{"compound": "orthorhombic zirconium disilicide", "space_group": "Cmcm, orthorhombic", "system": "unsupported nanowire of diameter 0.83 nm with its axis along [100], made, periodic Zr₄Si₈ cell of 12 atoms, current parallel to the wire, at 300 K", "method": "PBEsol on rescaled r2SCAN geometries", "remark": "not checked against measurements; partly reconstructed from the ideal cut", "conductance in the ballistic limit [G₀]": 2.17, "area-normalized ballistic conductance [×10¹⁵ S/m²]": 0.314, "per-area ballistic conductance ratio (G/A)/(G/A)_bulk": 0.924, "conductivity relative to bulk at the same constant relaxation time": 0.486}
{"compound": "cubic elemental silver", "space_group": "Fm3̄m, cubic", "system": "unsupported nanowire of diameter 2.29 nm with its axis along [110], made, 69 atoms per unit cell, T = 300 K, transport along the wire axis", "method": "RPBE on rescaled r2SCAN geometries", "remark": "not checked against measurements", "ballistic conductance for a Fermi level shift of -0.2 eV [G₀]": 43.6, "ballistic conductance for a Fermi level shift of -0.1 eV [G₀]": 45.7, "ballistic conductance for a Fermi level shift of +0.1 eV [G₀]": 48.1, "ballistic conductance for a Fermi level shift of +0.2 eV [G₀]": 48.3}
{"compound": "trigonal Pd₂Al₃", "space_group": "P3̄m1, trigonal", "system": "unsupported nanowire of diameter 1.25 nm with its axis along [0001], made, periodic Al₂₄Pd₁₆ cell of 40 atoms, current parallel to the wire, at 300 K", "method": "PBEsol + non-self-consistent spin-orbit coupling on rescaled r2SCAN geometries", "remark": "not checked against measurements", "ballistic conductance for a Fermi level shift of -0.2 eV [G₀]": 7.97, "ballistic conductance for a Fermi level shift of -0.1 eV [G₀]": 7.86, "ballistic conductance for a Fermi level shift of +0.1 eV [G₀]": 8.04, "ballistic conductance for a Fermi level shift of +0.2 eV [G₀]": 9.46}
{"compound": "Ru2Al3", "space_group": "I4/mmm", "system": "free-standing 1.21 nm diameter [110] nanowire, 37 atoms per repeat, as Al22Ru15, 300 K, current along the wire", "method": "RPBE on rescaled r2SCAN geometries", "remark": "not checked against measurements; functionals differ widely on its moments", "conductance in the ballistic limit [G₀]": 5.30, "area-normalized ballistic conductance [×10¹⁵ S/m²]": 0.349, "per-area ballistic conductance ratio (G/A)/(G/A)_bulk": 0.695, "conductivity relative to bulk at the same constant relaxation time": 0.313, "percentage of ballistic conductance carried by majority-spin electrons [%]": 52}
{"compound": "OsAl", "space_group": "Pm-3m", "system": "free-standing 0.81 nm diameter [111] nanowire, 20 atoms per repeat, as Al10Os10, 300 K, current along the wire", "method": "r2SCAN", "remark": "not checked against measurements; partly reconstructed from the ideal cut; magnetic here, unlike the bulk, perhaps spuriously; functionals differ widely on its moments; another spin state competes; another spin state is nearly tied, and may conduct very differently", "ballistic conductance for a Fermi level shift of -0.2 eV [G₀]": 4.70, "ballistic conductance for a Fermi level shift of -0.1 eV [G₀]": 3.92, "ballistic conductance for a Fermi level shift of +0.1 eV [G₀]": 4.29, "ballistic conductance for a Fermi level shift of +0.2 eV [G₀]": 3.50}
{"compound": "cubic nickel", "space_group": "Fm3̄m, cubic", "system": "unsupported nanowire of diameter 0.56 nm with its axis along [111], made, 14 atoms per unit cell, T = 300 K, transport along the wire axis", "method": "r2SCAN on rescaled PBEsol geometries", "remark": "not checked against measurements; a lower magnetic state may have been missed; very sensitive to the Fermi level", "conductance in the ballistic limit [G₀]": 1.88, "area-normalized ballistic conductance [×10¹⁵ S/m²]": 0.597, "per-area ballistic conductance ratio (G/A)/(G/A)_bulk": 0.372, "conductivity relative to bulk at the same constant relaxation time": 0.336, "percentage of ballistic conductance carried by majority-spin electrons [%]": 63}
{"compound": "cubic osmium monosilicide", "space_group": "Pm3̄m, cubic", "system": "unsupported nanowire of diameter 0.48 nm with its axis along [110], made, periodic Os₃Si₃ cell of 6 atoms, current parallel to the wire, at 300 K", "method": "PBEsol on rescaled r2SCAN geometries", "remark": "not checked against measurements; partly reconstructed from the ideal cut; gapped, so only thermal carriers conduct and the value is very unsure", "conductance in the ballistic limit [G₀]": 0.393, "area-normalized ballistic conductance [×10¹⁵ S/m²]": 0.166, "per-area ballistic conductance ratio (G/A)/(G/A)_bulk": 0.353, "conductivity relative to bulk at the same constant relaxation time": 0.0534}
{"compound": "cubic gold", "space_group": "Fm3̄m, cubic", "system": "unsupported nanowire of diameter 2.3 nm with its axis along [110], made, 69 atoms per unit cell, T = 300 K, transport along the wire axis", "method": "PBEsol on rescaled r2SCAN geometries", "remark": "not checked against measurements", "conductance in the ballistic limit [G₀]": 48.4, "area-normalized ballistic conductance [×10¹⁵ S/m²]": 0.923, "per-area ballistic conductance ratio (G/A)/(G/A)_bulk": 1.00, "conductivity relative to bulk at the same constant relaxation time": 0.857}
{"compound": "tetragonal tantalum phosphide", "space_group": "I4₁md, tetragonal", "system": "unsupported nanowire of diameter 2.05 nm with its axis along [100], made, periodic Ta₃₅P₃₅ cell of 70 atoms, current parallel to the wire, at 300 K", "method": "PBEsol on rescaled r2SCAN geometries", "remark": "not checked against measurements; partly reconstructed from the ideal cut; the k-mesh may miscount a channel", "ballistic conductance for a Fermi level shift of -0.2 eV [G₀]": 7.83, "ballistic conductance for a Fermi level shift of -0.1 eV [G₀]": 8.83, "ballistic conductance for a Fermi level shift of +0.1 eV [G₀]": 10.0, "ballistic conductance for a Fermi level shift of +0.2 eV [G₀]": 10.6}
{"compound": "cubic cobalt", "space_group": "Fm3̄m, cubic", "system": "unsupported nanowire of diameter 0.87 nm with its axis along [110], made, 14 atoms per unit cell, T = 300 K, transport along the wire axis", "method": "PBEsol", "remark": "not checked against measurements; a lower magnetic state may have been missed", "conductance in the ballistic limit [G₀]": 9.81, "area-normalized ballistic conductance [×10¹⁵ S/m²]": 1.28, "per-area ballistic conductance ratio (G/A)/(G/A)_bulk": 0.771, "conductivity relative to bulk at the same constant relaxation time": 0.934, "percentage of ballistic conductance carried by majority-spin electrons [%]": 49}
{"compound": "orthorhombic Cu₃Al", "space_group": "Pmmn, orthorhombic", "system": "unsupported nanowire of diameter 0.47 nm with its axis along [100], made, 6 atoms per axial period (Al₂Cu₄), b longer than a, at 300 K, conduction along the wire axis", "method": "PBEsol on rescaled r2SCAN geometries", "remark": "not checked against measurements", "conductance in the ballistic limit [G₀]": 4.09, "area-normalized ballistic conductance [×10¹⁵ S/m²]": 1.85, "per-area ballistic conductance ratio (G/A)/(G/A)_bulk": 1.75, "conductivity relative to bulk at the same constant relaxation time": 1.71}
{"compound": "Al3Hf", "space_group": "I4/mmm", "system": "free-standing 0.62 nm diameter [100] nanowire, D022 structure, 7 atoms per repeat, as Al5Hf2, 300 K, current along the wire", "method": "r2SCAN", "remark": "not checked against measurements; magnetic here, unlike the bulk, perhaps spuriously; another spin state competes", "conductance in the ballistic limit [G₀]": 1.59, "area-normalized ballistic conductance [×10¹⁵ S/m²]": 0.407, "per-area ballistic conductance ratio (G/A)/(G/A)_bulk": 0.780, "conductivity relative to bulk at the same constant relaxation time": 0.593, "percentage of ballistic conductance carried by majority-spin electrons [%]": 68}